Computed values

HSE06-D3(BJ)//r²SCAN+rVV10 run on α-cristobalite SiO2 cut along the (101) plane and hydroxylated to 4.9 Q³ Si–OH groups per nm², etch step (*O)3SiCl + H2O(g) → (*O)2SiCl(OH) + *OH (H2O breaking the Si-O back bond), 1.63 nm² surface cell (remark: not checked against measurements) finished: adsorption energy before reaction (negative if bound) = -0.74 eV
TASK on r²SCAN+rVV10 geometries run on 2H-MoTe2 (P63/mmc) with a substitutional Sn_Mo density of 5.4×10²⁰ cm⁻³ (4.17% of the Mo sublattice), layered bulk, neutral dopants in a periodic supercell, undoped r2SCAN+rVV10 lattice parameters, without SOC (remark: not checked against measurements) finished: energy of the conduction valley at K relative to the band edge (undoped host) = 0.027 eV, depth of the valence valley at K below the valence band edge (undoped host) = 0.038 eV
RPBE//rev-vdW-DF2 run on reaction HfH(cyclo[CCHCHCHCH])CpCl* → HfHCpCl* + cyclo[CCHCHCHCH]* on Hf/N-terminated HfN(100) (remark: this method puts whole depositions too far uphill) finished: reaction energy (each species adsorbed separately) = 0.56 eV
r²SCAN+rVV10//rev-vdW-DF2 run on dissociation of adsorbed N2H4 into 2 adsorbed NH2 on Ir(111) at a Cl precoverage of 7.8 nm⁻², 1.03 nm² surface supercell (remark: not checked against measurements; the layer rearranges into a higher form than its reference, and a lower one may exist; the search may have missed a lower arrangement of the layer) finished: reaction energy (each species adsorbed separately) = 0.39 eV
B3LYP-D4/C-PCM run on the fourth transition state in the aqueous cleavage of the Si-O bond of SiF3-OSiH3 (a cluster model of SiO2) by NH2OH (by its O), 3 further explicit waters, etchant at 1 mol/L, associative path; at this point: 2 H transfers finished: Si-O distance (bond to the leaving group) = 1.775 Å, magnitude of the imaginary frequency = 511 cm-1
PBEsol + Boltzmann transport with a constant relaxation time run on YPtGe2 in Immm, r2SCAN structure, axes a < b < c (remark: the same calculation in r2SCAN missed its lab check on Hall coefficients for a constant mean free path; so anisotropic that a polycrystal's value can lie far from the mean) finished: ordinary weak-field Hall coefficient at 295 K (negative if electron-like) (field along a) = 8.31 ×10⁻¹⁰ m³/C, ordinary weak-field Hall coefficient at 295 K (negative if electron-like) (field along b) = 2.46 ×10⁻¹⁰ m³/C, ordinary weak-field Hall coefficient at 295 K (negative if electron-like) (field along c) = 7.79 ×10⁻¹⁰ m³/C, ordinary weak-field Hall coefficient at 295 K (negative if electron-like) (averaged over directions) = 6.18 ×10⁻¹⁰ m³/C
HSE06 run on m-HfO2, complex formed by a substitutional Ta impurity at the Hf site and an interstitial H atom, spin-polarized, total moment 0 μB at charge state +2 and 1 μB at charge state +1, not the lowest-energy structure but a metastable one at charge state +1 (remark: one charge is never the lowest (negative U); the pair isn't bound at some charges; such barriers missed their lab check, and real ones can be far lower) finished: Marcus capture barrier (electron capture at charge +2) = 0.06 eV
r²SCAN run on Cr at the Rh/TiN coincidence phase boundary with (111) planes facing each other and Ti-terminated TiN, area per solute 1.00 nm², supercell with 16:13 surface cells, rotation angle 13.9°, in-plane strains in TiN of -0.4% and -0.4% (remark: this method missed its lab check; an idealized interface, with no sites tried inside the TiN; the conductor would break within itself first) finished: Rice-Wang change in the work of separation per solute atom (negative if embrittling) (solute on the Rh fracture surface) = -0.38 eV, change in the work of separation per area (solute on the Rh fracture surface) = -0.06 J/m²
HSE06+D3(BJ) run on onefold-coordinated O atom bonded to a single Hf near the interface of amorphous HfO2 on monolayer WS2, z = 2.0 Å into amorphous HfO2, with z = 0 at interface 1 (remark: one site in one model; a metastable level; this method missed its lab check) finished: mass-weighted displacement ΔQ between the charge states (0/-1) = 4.8 amu^½ Å
ωB97X-D3(BJ) run on gaseous Ta(NH2)Cl4 finished: dipole moment = 2.41 D
harmonic transition-state theory on r²SCAN+rVV10//rev-vdW-DF2 run on splitting of N(CH3)2* into CH3NCH2* and H* on Si-terminated RhSi(011) in the MnP structure type, indexed with b < a < c, precovered by 12.6 Si per square nanometre, surface cell area 1.58 nm² (remark: the same calculation in rev-vdW-DF2 missed its lab check on clean surfaces' barriers; the surface itself rearranges; the search may have missed a lower arrangement of the layer; the barrier may be too low, as DFT didn't follow the whole path) finished: log10 of the forward rate constant in s⁻¹ (200 °C) = 2.5, log10 of the forward rate constant in s⁻¹ (300 °C) = 4.5, log10 of the forward rate constant in s⁻¹ (400 °C) = 5.9, log10 of the backward rate constant in s⁻¹ (300 °C, per site at unit coverages) = 0.9
r²SCAN on r²SCAN+rVV10 geometries run on hydroxylated anatase TiO2 (001) facet with 4.7 singly coordinated OH groups per nm², Ta atom (in C8H24N4Ta; bonded to 4 N, and to O of the surface) of the adsorbed product of the step O-H* + Ta(NMe2)5 → O-Ta(NMe2)4* + HNMe2, adsorbed at an areal density of 0.78/nm² (remark: the real surface's full reconstruction is left out; the product may have lower forms) finished: Bader charge of Ta (ground state) = 2.56 e, Bader charge of Ta (with the core hole, counting its charge) = 2.30 e, adsorbate's gain of Bader electrons with the core hole (which overstates the charge transfer) = 0.21
harmonic transition-state theory on r²SCAN+rVV10//rev-vdW-DF2 run on the reaction Ru(Me-amd)2(CO)2* → Ru(CH3NC(CH3)NCH2)(Me-amd)(CO)2* + H* on Ru(0001) precovered with 10.1 H per nm², 1.59 nm² cell, Me-amd: N,N'-dimethylacetamidinate (remark: the same calculation in rev-vdW-DF2 missed its lab check on clean surfaces' barriers; a stray imaginary mode, so a lower structure may lie near; the search may have missed a lower arrangement of the layer; may be too fast, as any rise to the separated fragments isn't counted) finished: log10 of the forward rate constant in s⁻¹ (200 °C) = 7.9, log10 of the forward rate constant in s⁻¹ (300 °C) = 8.9, log10 of the forward rate constant in s⁻¹ (400 °C) = 9.6
optB88-vdW//rev-vdW-DF2 run on SiCl3 adsorbed on Si-terminated TaSi2(10-12) precovered with 7.9 Si per nm², 1.53 nm² cell (remark: the same calculation in rev-vdW-DF2 missed its lab check on clean surfaces) finished: formation energy (against HCl(g), SiH4(g) and H2(g)) = -3.09 eV, change in adsorption energy from the clean surface (positive if weaker) = 0.30 eV
ωB97M-V/SMD//B3LYP-D4 run on Zr-O bond breaking by OH⁻(aq) in ZrO2 modeled as a Zr(OH)3-OZr(OH)3 cluster, 1 further explicit water, etchant at 1 mol/L, hydrolysis (remark: this method missed its lab check; the metal has fewer neighbors than in many solids, so may react far more easily than its film; the metal may hold too few waters; with so few waters the barrier may be far off; ωB97M-V's barriers on metals are below measured ones; forms with a further bridge, which can be much lower, were left out) finished: gas-phase electronic part of the Gibbs energy barrier at 25 °C = 35.7 kJ/mol, continuum solvation part of the Gibbs energy barrier at 25 °C = 11.9 kJ/mol, zero-point part of the Gibbs energy barrier at 25 °C = 3.0 kJ/mol, thermal enthalpy part of the Gibbs energy barrier at 25 °C = -5.3 kJ/mol, entropic (-TΔS) part of the Gibbs energy barrier at 25 °C = 11.2 kJ/mol
r²SCAN on r²SCAN+rVV10 geometries run on hydroxylated rutile SnO2(110), with 4.7 terminal OH and 4.7 bridging OH per nm², Zn atom (bonded to 5 O and Sn of the surface) of the adsorbed product of the step O-H* + O-ZnEt* → (O)2Zn* + C2H6 (earlier: ZnEt2 binds at O-H and loses Et as C2H6), coverage 0.78 per nm² (remark: the product may have lower forms) finished: Bader charge of Zn (ground state) = 1.36 e, Bader charge of Zn (with the core hole, counting its charge) = 1.93 e, adsorbate's gain of Bader electrons with the core hole (which overstates the charge transfer) = 0.43
rev-vdW-DF2 run on substitutional F at one S site next to a vacant S site in the same S plane of freestanding single-layer 2H-WS2 (remark: not checked against measurements) finished: binding energy (positive if they attract) (between neutral defects) = 0.21 eV
r²SCAN run on Hf on Nb's site in amorphous Ni60Nb40, mean over sites (remark: not checked against measurements; a learned potential made the glass; only 2 sites gave a value) finished: substitution energy (against bulk Hf and bulk Nb) = -0.50 eV
r²SCAN+rVV10 run on clean InN(11-20) surface, reaction C3H8(g) → CH(CH3)2* + H* (dissociative adsorption; CH(CH3)2 goes to the In atom and H to the N atom) at two bonded surface atoms (bare In and bare N), 1.40 nm² surface cell finished: zero-point correction to the adsorption energy before reaction = 0.02 eV
HISS + transition-state theory with r²SCAN prefactors run on H_i defect in amorphous In-Zn oxide, cation ratio In:Zn = 1:1, N = 162 atoms, sample 6 (remark: a learned potential made the glass; the activation energy is too high, to judge by measurements) finished: log10 of the defect's diffusivity in cm²/s (charge +1, at 100 °C) = -17.4
optB86b-vdW on r²SCAN geometries run on Ni3Si in Pm-3m, No. 221, substitutional La impurity at the Ni site (remark: not checked against measurements) finished: solution energy (against bulk La and bulk Ni) = 3.68 eV
PBEsol run on P at a Σ = 13 (431)[-111] symmetric tilt GB in face-centred cubic Cu, solute coverage of one atom per 0.98 nm² (remark: only its sign in r2SCAN was checked against measurements) finished: Rice-Wang change in the work of separation per solute atom (negative if embrittling) (solute at its most stable site on either fracture surface) = -0.59 eV
rev-vdW-DF2 run on Al(C2H5)I2 adsorbate on Al/Cu-terminated θ-phase CuAl2(101) (remark: this method missed its lab check on binding energies; some starts fell apart, so it may be short-lived) finished: harmonic free energy of adsorption at 10 Pa (200 °C) = -0.48 eV, harmonic free energy of adsorption at 10 Pa (300 °C) = -0.21 eV, harmonic free energy of adsorption at 10 Pa (400 °C) = 0.06 eV
r²SCAN run on bixbyite In2O3 in Ia-3, No. 206, complex formed by a substitutional Hf impurity at the In site and a substitutional Mg impurity at the In site, lowest-energy configuration for each charge state (remark: not checked against measurements) finished: relaxation volume (charge 0) = -6.4 Å³, slope of the formation energy with tensile biaxial strain in the (001) plane (charge 0, minimum over orientations) = 63 meV/%, slope of the formation energy with tensile biaxial strain in the (001) plane (charge 0, maximum over orientations) = 73 meV/%, slope of the formation energy with tensile strain under uniaxial stress along [110] (charge 0, minimum over orientations) = 17 meV/%, slope of the formation energy with tensile strain under uniaxial stress along [110] (charge 0, maximum over orientations) = 29 meV/%
r²SCAN ΔSCF on r²SCAN+rVV10 geometries run on bare (0001)-oriented slab of hexagonal La2O3, surface O atom (bonded to 3 La, and to B of the adsorbate; 0.1 Å above the adsorbate-free surface's top heavy atom) beside reacted B2H6 (rearranged), adsorbed at an areal density of 0.83/nm² (remark: its lab check passed, but had no case like this; the substrate's O line converged slowly; other products may be lower; a little less sure, as it converged slowly) finished: core-level O 1s binding-energy shift (relative to the substrate's own line) = 1.78 eV, final-state (screening) part of the O 1s shift (relative to the substrate's own line) = 0.85 eV
PBEsol run on antipolar orthorhombic (Pbca) Hf0.5Zr0.5O2 with Er on 6.25% of the cation sites and compensating vacancies on 1.56% of the O sites, clamped to the polar phase's (111) plane at 0% biaxial strain, in its own lowest orientation, one quasi-random Hf15Zr15Er2O63 cell (remark: not checked against measurements) finished: energy relative to the polar Pca21 film = -10.4 meV per formula unit
binary-encounter-Bethe (BEB) theory on G0W0 levels//ωB97X-D3(BJ) run on gaseous Mg(OH)(OiPr), name: hydroxo(isopropoxo)magnesium (remark: this method missed its lab check) finished: peak total electron-impact ionization cross section = 15.6 Å²
r²SCAN run on amorphous Ga-Zn-O with Ga:Zn = 2:1, Ga atom (with a share of the trapped electrons; neighbours O at 1.83, 1.83 and 2.00 Å; nearest metal Ga at 2.42 Å; 1.48 Å from the defect) at an O vacancy with one H 3.6 Å away (charge -1; as H on metal; the missing O was bonded to 2 Ga and 1 Zn; the metals nearest to the vacant site are Ga at 1.5 Å, Ga at 1.6 Å, Zn at 2.1 Å, Ga at 3.2 Å and Ga at 3.2 Å) (remark: such values missed their lab check; a learned potential made the glass; metals trap two of the electrons; includes a lasting rearrangement of the glass) finished: quadrupole coupling C_Q of ⁷¹Ga = 26.6 MHz, field-gradient asymmetry η = 0.81
binary-encounter-Bethe (BEB) theory on G0W0 levels//ωB97X-D3(BJ) run on gaseous GeF, name: fluorogermylidyne radical (remark: this method missed its lab check) finished: peak total electron-impact ionization cross section = 4.79 Å²
HSE06 run on rhombohedral Bi2Se3 in R-3m, Ga on Bi's site, with the pure elements as reservoirs (remark: not checked against measurements) finished: formation energy with Fermi level in mid gap = -0.19 eV, most stable charge with Fermi level in mid gap = 0.00 e, formation energy with Fermi level at valence band top (charge 0) = -0.19 eV
HSE06 run on near-interface N_O in an a-Al2O3/a-InGa3Zn2O8 stack, a-InGa3Zn2O8 side, 0.2 Å from interface 1, local coordination 1 Al + 1 Ga + 1 Zn (remark: one site in one model; a nearby site is lower; a lower state of another sort isn't counted; includes a wider rearrangement of the stack; not converged with the cell's size; this method missed its lab check; includes rebonding) finished: vertical level above valence band of amorphous InGa3Zn2O8 (charge +2 to +3) = 0.12 eV, relaxation energy after the vertical transition (charge +2 to +3) = 1.64 eV, mass-weighted displacement ΔQ between the charge states (+3/+2) = 14.5 amu^½ Å
PBE0-D3(BJ)/SMD//B3LYP-D4 run on aqueous cleavage of the Ge-Ge bond of GeH3-GeH3 (a cluster model of germanium) by F⁻ with NH4⁺, reactants plus 3 explicit H2O, preformed etchant complex conc. 1 M, direct non-adduct route (remark: this method missed its lab check; the change with temperature is unreliable; ωB97M-V's barriers for Ge and SiGe are far above those from measured etch rates) finished: log10 of the Eyring rate per bond in s⁻¹ (80 °C, 1 mol/L of preassociated etchant) = -10.8